{"compound": "Nb6Li5KO12", "space_group": "P31m", "method": "r²SCAN", "formation enthalpy [eV/atom]": -2.54}
{"compound": "cesium hexachlorobismuthate(III)", "space_group": "P2_1/c", "method": "r²SCAN+rVV10", "formation enthalpy [eV/atom]": -1.94}
{"compound": "RhCuTl2Cl6", "space_group": "R3", "method": "r²SCAN+rVV10", "formation enthalpy [eV/atom]": -1.00}
{"compound": "InCu2Tb", "space_group": "Fm-3m", "method": "r²SCAN", "formation enthalpy [eV/atom]": -0.38}
{"compound": "Y3Ni2In", "space_group": "Amm2", "method": "GGA-PBE", "formation enthalpy [eV/atom]": -0.45}
{"compound": "MAX-phase GaZr2C", "method": "r²SCAN+rVV10", "formation enthalpy [eV/atom]": -0.85}
{"compound": "cubic strontium fluoride", "lab value": "formation enthalpy = -289 kcal/mol (298 K)", "method": "r²SCAN", "formation enthalpy [eV/atom]": -4.24}
{"compound": "SnNiTh", "space_group": "Pnma", "method": "r²SCAN", "formation enthalpy [eV/atom]": -0.59}
{"compound": "niobium iron antimonide", "space_group": "F-43m", "method": "r²SCAN+rVV10", "formation enthalpy [eV/atom]": -0.27}
{"compound": "ZnPt2Rh", "space_group": "P2/m", "method": "r²SCAN", "formation enthalpy [eV/atom]": -0.29}
{"compound": "Al6LaBa", "space_group": "P4/nmm", "method": "r²SCAN", "formation enthalpy [eV/atom]": -0.34}
{"compound": "Al3BC3", "space_group": "P6_3/mmc", "method": "r²SCAN", "formation enthalpy [eV/atom]": -0.21}
{"compound": "CaTl2XeSe2", "space_group": "R-3m", "method": "r²SCAN+rVV10", "formation enthalpy [eV/atom]": -0.98}
{"compound": "GaZnLa", "space_group": "P6_3mc", "method": "GGA-PBEsol", "formation enthalpy [eV/atom]": -0.55}
{"compound": "Cd2SCl2", "space_group": "P-3m1", "method": "r²SCAN+rVV10", "formation enthalpy [eV/atom]": -1.15}
{"compound": "lithium scandate", "space_group": "I4_1/amd", "method": "BEEF-vdW", "formation enthalpy [eV/atom]": -3.04}